Simulation summary

Task: estimate the GGA-PBEsol result for a neutral Se vacancy (site 1 of 4) in Hf3TiS4Se4 [P3m1] (48-atom cell, from the pure elements) (remark: doubtful: it includes the strain energy of another functional's geometry).
Answer: energy of formation 3.40 eV

Q: What does LDA give for the neutral point defect V(Mn) (next to 3 Se and 3 Te) in Mn₃SeTe₂ [P3̄m1] (24-atom simulation cell, with respect to the elemental phases) (remark: doubtful: it includes the strain energy of another functional's geometry)?
A: The energy of formation is -1.33 eV.

Q: What does GGA-PBE give for the neutral point defect Bᵢ in hP12-tungsten diboride (48-atom simulation cell, B-rich chemical potentials) (remark: doubtful: it includes the strain energy of another functional's geometry)?
A: The energy of formation is 3.30 eV.

Task: estimate the optB88-vdW result for the neutral point defect Hᵢ in Ti₅Ge₃ [P6₃/mcm] (32-atom simulation cell, Ti-rich chemical potentials) (remark: doubtful: it includes the strain energy of another functional's geometry).
Answer: energy of formation -0.53 eV

Q: What does GGA-PBE give for the neutral point defect V(Al) (site 2 of 4) in Nb₃Al₅ [Pmmm] (32-atom simulation cell, Nb-rich chemical potentials) (remark: doubtful: it includes the strain energy of another functional's geometry)?
A: The energy of formation is 0.83 eV.

Task: estimate the LDA result for the neutral point defect V(Si) (site 3 of 7) in SnSi₇ [P3m1] (32-atom simulation cell, Si-rich chemical potentials) (remark: doubtful: it includes the strain energy of another functional's geometry).
Answer: energy of formation 3.40 eV

Q: What does LDA give for the neutral point defect Sᵢ in Hg₂STe [P6₃mc] (32-atom simulation cell, with respect to the elemental phases) (remark: doubtful: it includes the strain energy of another functional's geometry)?
A: The energy of formation is 1.46 eV.

Q: What does PET-OMat-S (machine-learned potential) give for the neutral point defect Ge(Si) in zinc-blende SiGe (32-atom simulation cell, Ge-rich chemical potentials)?
A: The energy of formation is 0.02 eV.

Task: estimate the LDA result for a neutral Sn vacancy (site 1 of 2) in GeSn3O8 [P2/m] (48-atom cell, from the pure elements) (remark: doubtful: it includes the strain energy of another functional's geometry).
Answer: energy of formation 12.48 eV

Q: What does GGA-PBE give for the neutral point defect Vac(Ni) in VNiSi [F4̄3m] (24-atom simulation cell, with respect to the elemental phases)?
A: The energy of formation is 0.50 eV.

Q: What does GGA-PBEsol give for a neutral In-on-N antisite (site 1 of 6) in InGa3Al2N6 [P3m1] (36-atom cell, from the pure elements)?
A: The energy of formation is 6.69 eV.

Task: estimate the PET-OMat-S (machine-learned potential) result for the neutral point defect V(Ga) (site 1 of 2) in manganese thiogallate [I4̄] (35-atom simulation cell, with respect to the elemental phases).
Answer: energy of formation 3.83 eV

Task: estimate the GGA-PBEsol result for the neutral point defect V(Sb) (site 1 of 2) in Al₂AsSb [C222] (24-atom simulation cell, with respect to the elemental phases).
Answer: energy of formation 3.24 eV

Q: What does GGA-PBEsol give for the neutral point defect V(La) in orthorhombic lanthanum scandate [Pnma] (40-atom simulation cell, with respect to the elemental phases)?
A: The energy of formation is 12.59 eV.

Task: estimate the GGA-PBEsol result for the neutral point defect Al(Zr) (site 1 of 3) in Zr₅Al₂C₃ [R3̄m] (30-atom simulation cell, with respect to the elemental phases).
Answer: energy of formation 3.66 eV

Task: estimate the MACE-MPA-0 (machine-learned potential) result for a neutral Ge-on-Mg antisite (site 1 of 2) in Mg2TiGeO6 [R3] (40-atom cell, from the pure elements).
Answer: energy of formation 4.18 eV

Q: What does SevenNet-0 (machine-learned potential) give for the neutral point defect V(Ge) (site 1 of 2) in HfZrGe₂O₈ [I4̄] (24-atom simulation cell, with respect to the elemental phases)?
A: The energy of formation is 10.89 eV.

Task: estimate the LDA result for a neutral P-on-In antisite in InGa2AlP4 [Amm2] (32-atom cell, from the pure elements) (remark: doubtful: it includes the strain energy of another functional's geometry).
Answer: energy of formation 2.22 eV

Task: estimate the MACE-MPA-0+D3(BJ) (machine-learned potential) result for the neutral point defect V(Mg) in MgZn₂Se₃ [P3m1] (24-atom simulation cell, with respect to the elemental phases).
Answer: energy of formation 4.06 eV

Task: estimate the PET-OMat-S (machine-learned potential) result for the neutral point defect V(As) (next to 1 Al and 3 Ga) in Ga₂AlAs₃ [Cm] (30-atom simulation cell, with respect to the elemental phases).
Answer: energy of formation 3.15 eV

Q: What does vdW-DF-cx give for a neutral S-on-Se antisite (next to 3 Ta) in TaMoS2Se2 [P3m1] (24-atom cell, from the pure elements) (remark: doubtful: it includes the strain energy of another functional's geometry)?
A: The energy of formation is -0.69 eV.

Task: estimate the PET-OMat-S (machine-learned potential) result for the neutral point defect V(Sb) (site 4 of 4) in Al₃AsSb₂ [P3m1] (36-atom simulation cell, with respect to the elemental phases).
Answer: energy of formation 3.02 eV

Q: What does r²SCAN give for the neutral point defect V(N) (next to 3 Hf and 3 Zr) in HfZrN₂ [P3̄m1] (32-atom simulation cell, with respect to the elemental phases)?
A: The energy of formation is 3.93 eV.

Task: estimate the r2SCAN+rVV10 result for the neutral point defect V(Te) (site 3 of 7) in GeBi₃SbTe₇ [P3m1] (36-atom simulation cell, with respect to the elemental phases) (remark: doubtful).
Answer: energy of formation 1.67 eV